* Pt₄Ta₃ (space group I4/mmm, No. 139): PET-OMAD-S (machine-learned potential) lowest optical phonon at the zone centre (negative if imaginary) 70.64 cm⁻¹
* AgZrSc₄ (space group P4/mmm, No. 123), (110)-oriented surface, t_film = 9.0 Å: HSEsol density of states within about 0.2 eV of the Fermi level 0.952 states/eV per atom
* ScGeSb3Te7 (space group P3m1), neutral Te vacancy (site 4 of 7), 36-atom cell, from the pure elements: r²SCAN (remark: doubtful: it includes the strain energy of another functional's geometry) formation energy 1.52 eV
* Nb8Ni (space group I4/mmm), (110) surface, 6.8 Å film: HSE06 work function 4.62 eV
* La3Pd3Ge (space group Imm2), (010) surface, 6.5 Å film: r²SCAN surface energy 1.10 J/m2
* D022 vanadium trialuminide, zirconium replacing aluminum (site 2 of 2), doped with 16.7% zirconium: PBEsol+DMFT largest lasting moment of a d shell in the paramagnet 0.389 μB, largest instantaneous moment of a d shell 1.951 μB
* HfVF6 (space group Fm-3m), Nb substituting for V, 1 in 4: HSE06 calculated widest gap near the Fermi level 2.325 eV, calculated gap between filled and empty levels 2.325 eV, largest spin moment on one atom 2.719 μB
* Mg3ZrAu2 (space group Pmc21), neutral Au-on-Mg antisite (next to 5 Au, 4 Mg and 4 Zr), 24-atom cell, from the pure elements: PET-OMat-S (machine-learned potential) formation energy -0.17 eV
* Cd₃O₂Cl₂ (space group P2₁/c, No. 14): r²SCAN volume 18.7 Å³/atom
* Ba₄N₂HBr (space group R3̄m, No. 166), neutral hydrogen-site vacancy, simulation box of 32 atoms: HSE06 calculated widest gap near the Fermi level 0.960 eV, calculated gap between filled and empty levels 0.960 eV, net spin moment of the cell 1 μB, largest spin moment on one atom 0.038 μB
* Zr3GeO8 (space group I-42m), Ca substituting for Zr (8-fold site), 1 in 6: r²SCAN net spin moment of the cell 2 μB, largest spin moment on one atom 0.244 μB
* La5NS4 (space group R-3m), (11-20) surface, 6.0 Å film: HISS work function 2.15 eV